{"formula": "SnPd5Se2", "case": "nickel dopant on a palladium site (10-fold site) in a sheet, sublattice concentration 1/20", "xc": "HSE06", "remark": "doubtful", "workfunction [eV]": 5.21}
{"formula": "Cu2AgCo(11-20) surface", "sg": "R3m", "case": "film thickness 6.5 Å", "xc": "r2SCAN", "workfunction [eV]": 4.24}
{"formula": "CuCo(11-20) surface", "sg": "R-3m", "case": "film thickness 7.4 Å", "xc": "TASK", "workfunction [eV]": 3.94}
{"formula": "Co5BSi2(101) surface", "sg": "I4/mcm", "case": "film thickness 5.8 Å", "xc": "PBEsol", "workfunction [eV]": 4.86}
{"formula": "CuNi2Hf(100) surface", "sg": "I4/mmm", "case": "film thickness 3.8 Å", "xc": "HSE06", "workfunction [eV]": 3.88}
{"formula": "InRh3(100) surface", "sg": "Pmmn", "case": "film thickness 6.8 Å", "xc": "r2SCAN+SOC", "workfunction [eV]": 4.66}
{"formula": "BaPt2GeBi(100) surface", "sg": "P2_1/m", "case": "film thickness 19.1 Å", "xc": "r2SCAN", "workfunction [eV]": 3.57}
{"formula": "MnIr2Te6", "case": "slab model of the (010) surface, about 8 Å thick, orientation given in the ordered crystal's axes, with rhodium in place of the outermost iridium", "xc": "BEEF-vdW", "workfunction [eV]": 4.91}
{"formula": "Ni5Mg(010) surface", "sg": "Cmmm", "case": "film thickness 10.7 Å", "xc": "HSE06", "remark": "doubtful: the run may have ended in a false, metastable or unconverged electronic or spin state", "workfunction [eV]": 3.92}
{"formula": "Mg3Au2In", "sg": "P4/mmm", "case": "(101) surface, 9.4 Å film", "xc": "r2SCAN+D3(BJ)-ATM", "workfunction [eV]": 3.89}
{"formula": "V5Ti", "case": "slab model of the (110) surface, slab thickness ca. 14 Å, Miller indices {211} referred to the underlying cubic lattice", "xc": "HSE06", "workfunction [eV]": 3.84}
{"formula": "BaIn3Bi", "sg": "I4mm", "case": "(100) surface, 4.9 Å film", "xc": "r2SCAN", "remark": "doubtful: the cells may differ in a second way, such as a distortion that only some of them made, so their differences needn't come from the stated change", "workfunction [eV]": 3.44}
{"formula": "Y5Sc4Rh4", "sg": "I4/m", "case": "(101) surface, 3.9 Å film", "xc": "PBEsol", "workfunction [eV]": 2.97}
{"formula": "Pt3Ca4(0001) surface", "sg": "R-3m", "case": "film thickness 7.9 Å", "xc": "PBEsol", "workfunction [eV]": 2.50}
{"formula": "ZnNi2Mn(100) surface", "sg": "I4/mmm", "case": "film thickness 3.7 Å", "xc": "PBEsol", "workfunction [eV]": 4.51}
{"formula": "CsCl-type AlGd(110) surface", "case": "film thickness 7.6 Å", "xc": "r2SCAN+SOC", "workfunction [eV]": 3.58}